DFT results

harmonic transition-state theory on r2SCAN+rVV10//rev-vdW-DF2 predicts that the reaction RuO4* → RuO3* + O* on Ru/Si-terminated CsCl-type RuSi(110) precovered with 7.2 CH3 per nm² (0.97 nm² cell) (remark: the same calculation in rev-vdW-DF2 missed its lab check on clean surfaces' barriers; the surface itself rearranges; an adsorbed state may be short-lived; no saddle, and the path may rise further; may be too fast, as any rise to the separated fragments isn't counted) has a base-10 logarithm of the forward reaction rate constant in s⁻¹ at 200 °C of 9.2, a base-10 logarithm of the forward reaction rate constant in s⁻¹ at 300 °C of 9.8 and a base-10 logarithm of the forward reaction rate constant in s⁻¹ at 400 °C of 10.2. PBEsol ΔSCF on r2SCAN+rVV10 geometries predicts that a C atom (bonded to 3 H and Si; one of 3 alike) of intact adsorbed SiMe3F on amorphous HfO<sub>2</sub> bearing 6.7 OH groups per square nanometer (coverage = 0.84/nm2) (remark: its lab check passed, but had no case like this; one small patch, and a learned potential made the glass) has a binding energy E<sub>b</sub> of the carbon 1s level with respect to the vacuum level of the surface without adsorbates (calibrated to one measured line) of 289.27 eV. PBEsol ΔSCF on r2SCAN geometries predicts that the scandium-scandium pair (Sc<sub>Al</sub>–Sc<sub>Al</sub>) in 2H-aluminum nitride (charge 0, atom: N with 2 Al at 1.85 to 1.86 Å and 2 Sc at 2.03 to 2.06 Å, 2.0 Å from the defect) (remark: such values missed their lab check) has a N 1s XPS chemical shift relative to the defect-free host of -0.50 eV. optB86b-vdW on r2SCAN geometries predicts that interstitial Nb in WSi2 (I4/mmm) (remark: not checked against measurements; may not be converged with the cell's size; it pushes an atom of W off its site) has a solution energy of Nb relative to bulk Nb of 7.27 eV. DFT (r2SCAN) gives the hafnium-hafnium pair (Hf<sub>Y</sub>–Hf<sub>Y</sub>) in C-type yttrium(III) oxide (defect charge 0, Y site with CN = 6, host d(Y–O) = 2.25–2.33 Å) (remark: such values missed their lab check) an initial-state O 1s core-level shift ΔE<sub>B</sub> with respect to the perfect crystal for the atom at 3.9 Å from the defect centre of 0.36 eV, an initial-state O 1s core-level shift ΔE<sub>B</sub> with respect to the perfect crystal for the atom at 4.2 Å from the defect centre of 0.14 eV and an initial-state O 1s core-level shift ΔE<sub>B</sub> with respect to the perfect crystal for the atom at 4.3 Å from the defect centre of 0.25 eV. r2SCAN+rVV10 predicts that antipolar orthorhombic Pbca HfO<sub>2</sub> with cation fractions of 9.38% aluminum and 9.38% phosphorus (fully relaxed, single Hf<sub>26</sub>Al<sub>3</sub>P<sub>3</sub>O<sub>64</sub> SQS) (remark: not checked against measurements) has a ΔE relative to the monoclinic phase of 165.6 meV per formula unit. r2SCAN+rVV10 gives the reaction CH3(g) + H* → CH4(g) (abstraction by a radical) at a surface N atom on H-covered GaN(000-1) (H on three top atoms in four, 1.05 nm² cell) (remark: not checked against measurements) a reactant adsorption energy (negative if bound) of -0.21 eV, an E<sub>rxn</sub> (separated products vs. separated reactants) of 0.04 eV, an energy change from separated reactants to products still adsorbed on the surface of -0.15 eV and a desorption energy of the gas-phase product of 0.19 eV. PBEsol on r2SCAN+rVV10 geometries predicts that tungsten substituted on the hafnium site at the 180° domain wall on (100) in ferroelectric Pca2_1 HfO<sub>2</sub> (tetragonal order parameter of equal sign on both sides, polar layers in registry, charge q = +2, defect at (0, 0, 0) referred to the nonpolar parent cell, 51 Å² of wall per defect) (remark: not checked against measurements; uncorrected for its images' field, which can attract the wall) has an absolute energy difference between the two domains of 0.007 eV. B3LYP-D4/C-PCM with no outer waters gives [Ru(CH<sub>2</sub>N<sub>5</sub>)<sub>2</sub>(H<sub>2</sub>O)<sub>4</sub>](aq) (octahedral, singlet, ligand bound by 2 ring N; ligand, in any protonation state: 5-aminotetrazolate) an O–H distance for the bond involving the most positive hydrogen atom of 0.972 Å, a ZPE correction of 552.1 kJ/mol and a Ru coordination number of 6. DFT-PBEsol predicts that the band of the Mo-O stretch of OH bonded to three Mo (one mode per cell) at the reacting site after the step H2O → OH* + H* (H2O dissociates at a bond to H) on Mo(110) with a (2×1) half-layer of O in threefold hollows (1.1 nm² per periodic cell) (remark: not checked against measurements; the product may have lower forms) has an IR intensity per cell from the dynamic dipole normal to the surface of 1.2 km/mol. DFT (r2SCAN) predicts that Sb migration by the vacancy mechanism in NiSi2 (Fm-3m) (on Si's site, paired with a vacancy of Si) (remark: this method missed its lab check; an upper bound) has an activation energy of diffusion at a fixed vacancy concentration of 0.82 eV. r2SCAN ΔSCF on r2SCAN+rVV10 geometries gives a C atom (in C6H17N2OZr; bonded to 3 H and C; one of 2 alike) of the adsorbed product of the step O-Zr(NEtMe)3* + H2O → O-Zr(NEtMe)2(OH)* + HNEtMe (earlier: Zr(NEtMe)4 binds at O-H and loses NEtMe as HNEtMe) on (0001)-oriented hexagonal La<sub>2</sub>O<sub>3</sub> with a hydroxylated surface carrying 10.0 OH sites per nm² (coverage = 0.83/nm2) (remark: not checked against measurements; one of several forms of this termination; the surface is metastable, as it has a lower form; the product may have lower forms; a little less sure, as it converged slowly) a C 1s XPS binding-energy shift relative to C bonded to 3 H and C in gaseous tetrakis(ethylmethylamido)zirconium (TEMAZ) of -1.16 eV and a final-state (screening) part of the C 1s shift (relative to C bonded to 3 H and C in gaseous Zr(NEtMe)4) of -0.75 eV.